Calculated properties

CdZn3Te4 (P-4m2, No. 115) (-0.8% isotropic strain within the (001) plane) was studied in r²SCAN, where its cell volume per atom equals 29.9 Å³/atom. KAgAsCl6 (C2, No. 5) was studied in DFT-LDA (remark: doubtful: the average over energy may be far from the value at the Fermi level itself, and can even change the other way), where its density of states N(E) averaged over approximately EF ± 0.2 eV equals 0.550 states/eV per atom. TiSi2C3 (P3m1) (-3% uniaxial strain along [0001], other dimensions held) was studied in evGW0@r²SCAN, where its theoretical minimum direct energy gap equals 1.953 eV. Within GGA-PBEsol, Li2CaI4 (C2/m, No. 12) is found to have a B0 of 12 GPa. Sn2TiS3Se3 (P3m1) (at 1 GPa) was studied in N12-SX, where its theoretical minimum direct energy gap equals 1.081 eV. Cd2Ge2As3P (C2, No. 5) was studied in HSE, where its formation enthalpy equals -0.16 eV per atom. Within r²SCAN+D3(BJ)-ATM, AgBC4N4 (silver tetracyanoborate) (P-43m, No. 215) is found to have a theoretical minimum direct energy gap of 4.697 eV. Within r²SCAN, Na2CaSnSTe3 (Cm, No. 8) is found to have a CBM effective mass of 0.51 m₀. ZnInGaSeS2Te (P1, No. 1) was studied in WC, where its formation enthalpy equals -0.57 eV per atom. Ge3Si7 (R3m, No. 160) was studied in MACE-MPA-0 (machine-learned potential), where its Hill shear modulus equals 45.49 GPa, its Hill Young's modulus EH equals 115.1 GPa, its C11 equals 153.2 GPa, its C12 equals 52.56 GPa, its C13 equals 41.24 GPa and its C33 equals 158.4 GPa. BaHBrCl (Pm) (+1% biaxial strain in the (001) plane) was studied in r²SCAN+D4, where its total (electronic + ionic) dielectric constant equals 8.1. Within evGW0@r²SCAN, Ag2Ga2TeS3 (C2) is found to have a theoretical band gap Eg of 1.96 eV.